First-principles data

We ran r²SCAN+D4 on a neutral Se vacancy (VSe) (site 3 of 4) in CdHg4SSe4 [Imm2] (30-site supercell, all Δμ = 0 relative to the elemental phases) and found that its formation energy E_f is 1.96 eV.

When neutral antisite Al on the Ti sublattice (AlTi) in Ti2Cu3Al [P6_3/mmc] (36-site supercell, all Δμ = 0 relative to the elemental phases) is calculated with SOGGA (remark: doubtful: it includes the strain energy of another functional's geometry), the formation energy E_f is -0.23 eV.

When a H atom occupying an O lattice site (HO) (site 3 of 6) in delta′-strontium metasilicate [P2_1/c] (site fraction 1/24) is calculated with MS1, the net μ_spin per cell is 1.003 μ_B and the maximum local spin moment is 0.197 μ_B.

We ran DFT-r2SCAN on a neutral Sn interstitial in Pb4Cd3SnSe8 [Pm] (32-atom cell, from the pure elements) (remark: doubtful: a label or description may not fit the structure that was computed) and found that its formation energy E_f is 2.18 eV.

We ran SCAN+rVV10 on a neutral Ru vacancy (VRu) in NbRu2Fe [Fm-3m] (calculated in a cell of 32 atoms) and found that its electronic DOS in a window of about ±0.4 eV centered on the Fermi energy is 0.501 states/eV per atom, its DOS spin polarization near EF is -23.78 %, its net μ_spin per cell is 36.4 μ_B and its maximum local spin moment is 3.464 μ_B.

We ran MN15-L on Y2ScAlN4 [I-4] and found that its theoretical largest gap near EF is 2.520 eV and its theoretical HOMO-LUMO gap is 2.520 eV.

When IrSbP [P2_1/c] is calculated with PET-OMat-S+D3(BJ) (machine-learned potential), the average volume per atom is 18.4 Å3/atom.

When a Mo atom occupying a Se lattice site (MoSe) (site 2 of 2) in γ-gallium monoselenide (site fraction 1/14) is calculated with PBEsol+DMFT, the largest screened d-shell local moment in the paramagnetic phase is 2.838 μ_B and the largest unscreened (instantaneous) d-shell local moment is 3.130 μ_B.

We ran BEEF-vdW on the (010) surface plane of UCoGe [Pnma] (film thickness 8.7 Å) and found that its net magnetization is 0.45 Bohr magnetons per atom.

When a sheet of HfTiV2Se8 is calculated with DFT-PBEsol, the WF is 5.24 eV.

We ran DFT-r2SCAN on a sheet of YZnPS and found that its electron affinity χ is 5.00 eV.

When the (010) surface plane of Mg5CdS6 [C2/m] (film thickness 16.6 Å) is calculated with HSE12, the theoretical smallest direct gap is 2.702 eV.

When a neutral In vacancy (VIn) (site 2 of 3) in CoIn6 [P4/mmm] (In-rich environment, 28 atoms per supercell) is calculated with DFT-HSE06 (remark: doubtful: it includes the strain energy of another functional's geometry), the formation energy E_f is 0.16 eV.

When Cs2CaZn2SeS3 [Cm] is calculated with DFT-PBEsol, the effective mass of electrons is 0.27 m₀.

When neutral antisite Mo on the Zn sublattice (MoZn) in MoZn3 [Pm-3m] (Zn-rich environment, 32 atoms per supercell) is calculated with SOGGA11, the formation energy E_f is 1.03 eV.

When the (110) surface of NbV4W5 [P4/mmm] (6.5 Å film) is calculated with DFT (LDA) (remark: doubtful), the electronic DOS in a window of about ±0.2 eV centered on the Fermi energy is 1.093 states/eV per atom.